First-principles data

Q: What does r²SCAN give for substitutional Ta (on Si) at the (011) twin interface in Strukturbericht C54 TiSi2 (0.88 solute atoms per nm², axes named a < b < c) (remark: not checked against measurements)?
A: The segregation energy from the same sort of site in bulk TiSi2 (negative if bound) (most stable site) is -0.11 eV.